{"compound": "MoRuIrO6", "space_group": "P3m1", "system": "(0001) plane strained biaxially by +1%", "method": "hybrid DFT (HSE06)", "volume per atom [A^3/atom]": 9.6}
{"compound": "Al2NP", "space_group": "R3m", "method": "DFT (r2SCAN)", "volume per atom [A^3/atom]": 15.1}
{"compound": "SrP3", "space_group": "C2/m", "method": "hybrid DFT (HSE06)", "volume per atom [A^3/atom]": 22.4}
{"compound": "Ba2ZnGe", "space_group": "Fm-3m", "method": "DFT (r2SCAN)", "volume per atom [A^3/atom]": 33.2}